Calculations on a neutral missing Se atom (v_Se) (next to 3 K, 1 Sn and 2 Zr) in monoclinic ZrSnK2Se4 [P2/m, No. 10] (calculated in a cell of 32 atoms) with DFT-PBEsol (remark: doubtful: the moment doesn't fit the electron count, so bands are partly filled on this k-mesh) yield a net μ_spin per cell of 1.329 μB and a maximum spin magnetic moment on a single atom of 0.144 μB.

Calculations on a Rh atom occupying a Mg lattice site (Rh_Mg) in wurtzite magnesium telluride (on 1 of 18 sublattice sites) with DFT-PBEsol yield a net μ_spin per cell of 3 μB and a maximum spin magnetic moment on a single atom of 1.446 μB.

Calculations on a neutral Li interstitial in AgTlSnF6 [P312] (27-atom cell) with LMBJ yield a net μ_spin per cell of 1 μB and a maximum spin magnetic moment on a single atom of 0.122 μB.

With DFT-HSE06, we obtain for a Fe atom occupying a Pt lattice site (Fe_Pt) in a sheet of platinum disulphide (PtS2) (x_Fe = 8.33%) a net μ_spin per cell of 2 μB and a maximum spin magnetic moment on a single atom of 2.443 μB.

Calculations on a neutral missing Ba atom (v_Ba) in cubic WZnSrBaO6 [F-43m, No. 216] (calculated in a cell of 40 atoms) with TM yield a net μ_spin per cell of 1.998 μB and a maximum spin magnetic moment on a single atom of 0.096 μB.

Calculations on a Sb atom occupying a Se lattice site (Sb_Se) in chalcopyrite silver aluminium diselenide (on 1 of 16 sublattice sites) with BLYP yield a net μ_spin per cell of 0.999 μB and a maximum spin magnetic moment on a single atom of 0.220 μB.

Calculations on a neutral missing Rb atom (v_Rb) (12-fold site) in monoclinic Rb5H3Cl2 [C2/m, No. 12] (calculated in a cell of 30 atoms) with DFT-PBEsol yield a net μ_spin per cell of 1 μB and a maximum spin magnetic moment on a single atom of 0.164 μB.

With MVS, we obtain for a S atom occupying a N lattice site (S_N) in monoclinic AlY4SiNO8 [P21/c, No. 14] (on 1 of 4 sublattice sites) a net μ_spin per cell of 1.011 μB and a maximum spin magnetic moment on a single atom of 0.105 μB.

With DFT-r2SCAN, we obtain for a Ni atom occupying a Cu lattice site (Ni_Cu) in chalcopyrite copper aluminum selenide (x_Ni = 10%) a net μ_spin per cell of 1 μB and a maximum spin magnetic moment on a single atom of 0.874 μB.

Calculations on a Ge atom occupying a B lattice site (Ge_B) in hexagonal Ca3BPO3 [P63/mmc, No. 194] (on 1 of 6 sublattice sites) with mBEEF yield a net μ_spin per cell of 1 μB and a maximum spin magnetic moment on a single atom of 0.221 μB.

Calculations on a neutral O vacancy (3-fold site) in Na4AuCoO5 [Cmcm] (44-atom cell) with r²SCAN+rVV10 yield a net μ_spin per cell of 14 μB and a maximum spin magnetic moment on a single atom of 2.811 μB.

With TASK, we obtain for a neutral La interstitial in Sr2LaNbN4 [Pmn21] (32-atom cell) (remark: doubtful: the moment doesn't fit the electron count, so bands are partly filled on this k-mesh) a net μ_spin per cell of 0.890 μB and a maximum spin magnetic moment on a single atom of 0.158 μB.

With PBEsol+D3(BJ), we obtain for a Bi atom occupying a S lattice site (Bi_S) in tetragonal La2SrS2F4 [I4/mmm, No. 139] (on 1 of 8 sublattice sites) a net μ_spin per cell of 1 μB and a maximum spin magnetic moment on a single atom of 0.451 μB.

With EV93, we obtain for a neutral Pd-on-La antisite in La2PdZnO6 [R-3] (30-atom cell) a net μ_spin per cell of 1.007 μB and a maximum spin magnetic moment on a single atom of 0.510 μB.

With DFT-r2SCAN, we obtain for a neutral missing Al atom (v_Al) (site 1 of 5) in tetragonal Al5PtCo2Ru2 [P4mm, No. 99] (calculated in a cell of 40 atoms) (remark: doubtful) a net μ_spin per cell of 1.624 μB.

Calculations on a Be atom occupying a B lattice site (Be_B) in tetragonal magnesium boronitride (Mg3BN3) [P4/mmm, No. 123] (on 1 of 8 sublattice sites) with DFT-PBEsol yield a net μ_spin per cell of 1 μB and a maximum spin magnetic moment on a single atom of 0.115 μB.

Calculations on a neutral missing K atom (v_K) (6-fold site) in rhombohedral MnK4Br6 [R-3c, No. 167] (calculated in a cell of 44 atoms) with DFT-PBEsol yield a net μ_spin per cell of 19 μB and a maximum spin magnetic moment on a single atom of 4.383 μB.

Calculations on a neutral Bi-on-Se antisite defect (Bi_Se) (next to 6 Sb) in trigonal BiSb5Se3Te6 [P3m1, No. 156] (calculated in a cell of 45 atoms) with CAM-B3LYP (remark: doubtful) yield a net μ_spin per cell of 0.500 μB and a maximum spin magnetic moment on a single atom of 0.097 μB.

With r²SCAN+D3(BJ)-ATM, we obtain for a neutral Cu vacancy in KCuTe [P63/mmc] (24-atom cell) (remark: doubtful) a net μ_spin per cell of 0.001 μB and a maximum spin magnetic moment on a single atom of 0.000 μB.

Calculations on a neutral native F interstitial (F_i) in trigonal RhNiF6 [P312, No. 149] (calculated in a cell of 24 atoms) with LDA+U yield a net μ_spin per cell of 8 μB and a maximum spin magnetic moment on a single atom of 1.752 μB.

With optB88-vdW, we obtain for Li substituting for Cu in CuAuF5 [C2/c] (1 in 4) (remark: doubtful: the moment doesn't fit the electron count, so bands are partly filled on this k-mesh) a net μ_spin per cell of 1.22 μB and a maximum spin magnetic moment on a single atom of 0.409 μB.

With DFT (LDA), we obtain for a N atom occupying a S lattice site (N_S) in cubic Pd3CaS4 [Pm-3n, No. 223] (on 1 of 16 sublattice sites) (remark: doubtful: the moment doesn't fit the electron count, so bands are partly filled on this k-mesh) a net μ_spin per cell of 0.854 μB and a maximum spin magnetic moment on a single atom of 0.509 μB.

With AM05, we obtain for a neutral missing As atom (v_As) (site 3 of 4) in rhombohedral Al3Ga4P3As4 [R3m, No. 160] (calculated in a cell of 42 atoms) (remark: doubtful: the moment doesn't fit the electron count, so bands are partly filled on this k-mesh) a net μ_spin per cell of 0.778 μB and a maximum spin magnetic moment on a single atom of 0.171 μB.

With DFT-PBEsol, we obtain for a W atom occupying a Bi lattice site (W_Bi) (next to 3 S) in sulphotsumoite (Bi3Te2S) (x_W = 16.7%) (remark: doubtful: the moment doesn't fit the electron count, so bands are partly filled on this k-mesh) a net μ_spin per cell of 1.269 μB and a maximum spin magnetic moment on a single atom of 1.546 μB.

With DFT-PBEsol, we obtain for a Li atom occupying a Hg lattice site (Li_Hg) (site 2 of 2) in trigonal CdHgMgTe3 [P3m1, No. 156] (on 1 of 6 sublattice sites) (remark: doubtful) a net μ_spin per cell of 0.108 μB and a maximum spin magnetic moment on a single atom of 0.016 μB.

With DFT-PBEsol, we obtain for an Al atom occupying a Pb lattice site (Al_Pb) (site 1 of 2) in monoclinic Pb2CaSrTe4 [P2/m, No. 10] (on 1 of 8 sublattice sites) (remark: doubtful) a net μ_spin per cell of 0.333 μB and a maximum spin magnetic moment on a single atom of 0.110 μB.

Calculations on a neutral C vacancy in a sheet of CBiO3 (40-atom cell) with r²SCAN+D4 yield a net μ_spin per cell of 4 μB and a maximum spin magnetic moment on a single atom of 0.777 μB.

Calculations on a neutral Cu vacancy in Cu2PtC6N8H6 [P-3m1] (69-atom cell) with DFT-r2SCAN yield a net μ_spin per cell of 1 μB and a maximum spin magnetic moment on a single atom of 0.193 μB.

With DFT-r2SCAN, we obtain for a Ga atom occupying a Si lattice site (Ga_Si) (site 2 of 3) in monoclinic silicon(IV) oxide (SiO2) [C2/m, No. 12] (on 1 of 12 sublattice sites) a net μ_spin per cell of 1 μB and a maximum spin magnetic moment on a single atom of 0.195 μB.

Calculations on a F atom occupying an O lattice site (F_O) in rhombohedral diiron trioxide (Fe2O3) [R-3c, No. 167] (x_F = 16.7%) with DFT-PBEsol (remark: doubtful: the cells may be in different spin or electronic states, so their differences needn't come from the stated change) yield a net μ_spin per cell of 10.98 μB.

With r²SCAN+rVV10, we obtain for a neutral In vacancy (site 2 of 2) in CdIn2Se4 [I-42m] (28-atom cell) a net μ_spin per cell of 1 μB and a maximum spin magnetic moment on a single atom of 0.253 μB.

Calculations on neutral Cu in an interstitial position (Cu_i) in monoclinic NbTeBr3 [P2/c, No. 13] (calculated in a cell of 40 atoms) with r²SCAN+D3(BJ) yield a net μ_spin per cell of 1 μB and a maximum spin magnetic moment on a single atom of 0.670 μB.